First-principles data

## clean W(110) surface, surface W atom (bonded to 10 W, and to C and Co of the adsorbate; level with the adsorbate-free surface's top heavy atom) beside the adsorbed product of the step CCTBA → CO* + C11H10Co2O5* (CCTBA dissociates at its Co-C bond), coverage 0.88 per nm²
r²SCAN+rVV10 results
remark: the product may have lower forms
d$_{min}$(W–W): 2.62 Å
maximum bond distance r$_{max}$(W–W): 3.27 Å
r(W_surf–C_ads): 2.05 Å
r(W_surf–Co_ads): 2.68 Å